DFT results

r2SCAN+rVV10 with HSE06 band edges gives I41/amd TiO2(112) on Fd-3m La2Sn2O7(100) a valence band offset (TiO₂ relative to La₂Sn₂O₇) of 1.14 eV and a conduction band offset (TiO₂ relative to La₂Sn₂O₇) of 0.29 eV.